## Cs₂LiCrO₄ in Cc
r²SCAN+U results
DOS effective mass m_d* of the conduction band: 14 m_e
effective conduction band density of states (300 K): 1.3e+21 cm⁻³
ΔE to next CB (same spin): 0.00 eV
ΔE from CBM to opposite-spin CBM: 0.80 eV
hole effective mass: 21 m_e
hole DOS effective mass: 11 m_e

## Ca2Ag2US6 in C2/m
r²SCAN+rVV10 results
DOS effective mass m_d* of the conduction band: 22 m_e
effective conduction band density of states (300 K): 2.6e+21 cm⁻³
gap to the next-higher conduction band: 0.30 eV
hole effective mass: 0.86 m_e
hole DOS effective mass: 1.2 m_e
effective density of states in the valence band at room temperature: 3.4e+19 cm⁻³